DFT results

Formula, Symmetry, System, Theory, Remark, Result
Na2Ba2UO2S4, P-1, under biaxial strain of +4.5% in the (001) plane, r2SCAN, -, longest distance from Na to its first shell of neighbours 2.569 Å
α-NaHg, -, pressure: 3 GPa, PBEsol, -, longest distance from Na to its first shell of neighbours 4.323 Å; change in volume -11.45 %
NaTiSe4, P21/c, under biaxial strain of +3% in the (010) plane, HSE06, -, longest distance from Na to its first shell of neighbours 3.635 Å; strain normal to the (010) plane -2.319 %
LaNa2BiS4, P-1, -1% uniaxial strain along [001], r2SCAN, -, longest distance from Na to its first shell of neighbours 3.021 Å; mean transverse strain 0.228 %
Na3PuO4, Fmmm, -, PBEsol, doubtful: the result may have an error that comes from the set-up or the analysis, longest distance from Na to its first shell of neighbours 2.407 Å
Na6CdSn2, C2/m, -3% biaxial strain in the (100) plane, r2SCAN, doubtful: two programs disagree under PBEsol, longest distance from Na to its first shell of neighbours 3.864 Å